Simulation summary

montroydite (HgO) (space group Pnma), -2.4% uniaxial strain along [010]
functional: DFT (LDA)
remark: doubtful
reciprocal of the direction-averaged inverse hole effective mass: 1.185 m₀